DFT results

compound & system & functional & remark & transition level below conduction band (+2/0, between each charge's most stable site) [eV] \\
\hline
O-site vacancy in an amorphous InGaZnO4 model cooled at 3 K/ps & simulation cell of 168 atoms, sample ID 6 & HSE & a learned potential made the glass; not checked against measurements; the RPA puts such levels lower in energy & -0.28 \\